LAK on r2SCAN geometries run on amorphous phase of InGaZnO4 (270 K/ps quench), O atom (neighbours Zn at 1.94 Å (which has 4 O), Zn at 1.94 Å (4 O), Zn at 2.02 Å (4 O), In at 2.22 Å (4 O); 2.97 Å from the defect) at an O vacancy (charge +1; the missing O was bonded to 1 In and 3 Zn; nearest metals In at 1.8 Å, Zn at 2.2 Å, Zn at 2.4 Å, Zn at 2.5 Å and Ga at 3.5 Å) (remark: a learned potential made the glass; it may ionize in a larger cell; this form is never the stable one in HSE06) finished: net s spin on the atom (in its PAW sphere) = 0.010 electrons, net p spin on the atom (in its PAW sphere) = 0.087 electrons
r2SCAN run on amorphous In-Ga-Zn oxide (In:Ga:Zn = 5:1:3), In atom (neighbours O at 2.04, 2.07, 2.12 and 2.17 Å; nearest metal Zn at 2.95 Å; 2.57 Å from the defect) at an O vacancy (charge +1; the missing O was bonded to 4 In; nearest metals In at 2.0 Å, In at 2.3 Å, In at 2.4 Å, In at 2.6 Å and In at 3.7 Å) (remark: a learned potential made the glass; it may ionize in a larger cell; this form is never the stable one in HSE06) finished: net s spin on the atom (in its PAW sphere) = 0.002 electrons, net p spin on the atom (in its PAW sphere) = 0.000 electrons, net d spin on the atom (in its PAW sphere) = 0.001 electrons